DFT results

formula & system & method & remark & zero-point correction to the activation barrier (from the adsorbed state) [eV] & zero-point correction to the transition-state energy (relative to the separated reactants) [eV] & zero-point correction to the reaction energy (from the separated reactants to the separated products) [eV] \\
\hline
α-cristobalite SiO2(101) at a hydroxyl coverage of 4.9 nm⁻² (one OH per silanol Si) & reaction Sn-O-H* + InMe3 → Sn-O-InMe2* + CH4 (next cycle's ligand exchange; following O-H* + SnCl4 → O-SnCl3* + HCl and then O-SnCl3* + H2O → O-SnCl2(OH)* + HCl and then O-SnCl2(OH)* + H2O → O-SnCl(OH)2* + HCl and then O-SnCl(OH)2* + H2O → O-Sn(OH)3* + HCl; the grafted Sn is bonded to one O and one OH of the surface), 1.63 nm² surface cell & r²SCAN+rVV10 & other bonds change too; the starting surface has a lower form & -0.09 & -0.04 & 0.04 \\